Calculated properties

Formula, Space group, Theory, Volume [Å³/atom]
Ti3TaZn2, "P-3m1, no. 164", optPBE-vdW, 16.4